Calculated properties

MoV₃O₆ in R3, element: V; PBEsol+U+V (U and V by linear response); largest moment of an atom by PBEsol+U+V: 1.65 μB